Calculated properties

Ca4CoSe5 (R-3m)
functional: r²SCAN
density: 4.197 g/cm³
mean distance to the nearest neighbour: 2.876 Å
lattice constant a: 4.111 Å
lattice constant c: 49.81 Å
mean distance from the Co site to its 6 nearest neighbours: 2.716 Å

CeCuPO (R-3m)
functional: BEEF-vdW
theoretical band gap: 0.17 eV